Formula; Space group; Theory; Fermi-level DOS projected onto Y 4d orbitals (per eV per Y atom); Fermi-level DOS projected onto As 4s orbitals (per eV per As atom); Fermi-level DOS projected onto As 4p orbitals (per eV per As atom); Fermi-level DOS projected onto P 3p orbitals (per eV per P atom); Fermi-level DOS projected onto S 3p orbitals (per eV per S atom)
Y8As3PS4; R-3m; r²SCAN; 0.51; 0.003; 0.086; 0.068; 0.066